DFT results

cubic antiperovskite Ca₃SbN, +1% uniaxial strain along [110] by revPBE => theoretical band-gap energy 0.39 eV
ordered AlP₀.₅As₀.₅ [R3m] by PBE => elastic stiffness c13 37.30 GPa, elastic stiffness c33 149.3 GPa, elastic stiffness c44 38.25 GPa, Poisson's ratio (Hill) 0.257, calculated Vickers hardness (empirical relation) 6.543 GPa, polycrystalline P-wave velocity 6.648 km/s
NiCu [Pm3̄m] by PBE => Fermi-level density of states 1.479 states/eV per atom, average Fermi velocity 1.878 10⁵ m/s, maximum site-projected spin moment 0.081 μ_B
SnSiO4 [C2] by SevenNet-0 (machine-learned potential) => polycrystalline shear modulus in the Voigt-Reuss-Hill approximation 8.78 GPa, Young's modulus E in the Hill approximation 23.14 GPa, Poisson's ratio (Hill) 0.317, polycrystalline P-wave velocity 3.301 km/s, polycrystalline shear wave velocity 1.708 km/s, elastic Debye temperature θD 211.9 K
cubic BaTiO3 [Pm-3m] by GW (G0W0@PBEsol) => theoretical band-gap energy 3.21 eV [expt.: band gap 3.41 eV (thermal gap from high-temperature equilibrium conductivity (above 600 C), conductivity minimum vs PO2)]
Fe₂PtMn₉ [P4/mmm] by MACE-MPA-0 (machine-learned potential) => heat of formation -0.07 eV per atom
ordered CoAl₀.₅Ga₀.₅ [Fm3̄m], on the lattice of Co2MnGa by PBEsol => electronic density of states near the Fermi level (within about 0.2 eV) 0.568 states/eV per atom, average Fermi velocity 2.833 10⁵ m/s, polycrystalline shear modulus in the Voigt-Reuss-Hill approximation 104.5 GPa, Young's modulus E in the Hill approximation 269.1 GPa, elastic stiffness c11 295.4 GPa, elastic stiffness c12 169.4 GPa
CuGaI₄ [P2/m], at 1.5 GPa by r2SCAN+D3(BJ) => lattice constant a 6.484 angstrom, b-axis lattice constant 3.966 angstrom, lattice constant c 6.822 angstrom, mass per unit volume 6.066 g/cm^3, average nearest-neighbor distance 2.768 angstrom, minimum first-shell distance around Cu 2.791 angstrom
Na₃AuO [Pm3̄m] by PBEsol => cell volume per atom 18.8 Å3/atom
ordered Cd₀.₇₅Mg₀.₂₅S₀.₅Se₀.₅ [P3m1] by PBEsol+U => cell volume per atom 26.0 Å3/atom
Pb₆Se₅Te [P6̄m2] by PET-OMat-S (machine-learned potential) => polycrystalline shear modulus in the Voigt-Reuss-Hill approximation 6.96 GPa, Young's modulus E in the Hill approximation 19.63 GPa, Poisson's ratio (Hill) 0.410
Sn₂HgN₂ [P4mm] by PBE => heat of formation 0.69 eV per atom
Hg₂ZnS₃ [C2] by PBE (remark: without LO-TO splitting) => maximum zone-center phonon frequency (no LO-TO splitting) 348 1/cm
ordered Ta₀.₆Nb₀.₄C [C2/m], +2.4% biaxial strain in the (010) plane by PBEsol => lattice constant a 10.67 angstrom, b-axis lattice constant 3.097 angstrom, lattice constant c 7.881 angstrom, mass per unit volume 11.55 g/cm^3, average nearest-neighbor distance 2.227 angstrom, minimum first-shell distance around Ta 2.222 angstrom
Na₂ZnO₂ [P2₁/c] by PBE => heat of formation -1.35 eV per atom [expt.: Na2ZnO2 (phase not stated): formation enthalpy -188 kcal/mol (298 K)]
ordered Ga₀.₅AlIn₀.₅O₃ [R3] by r2SCAN => me* 0.32 m_e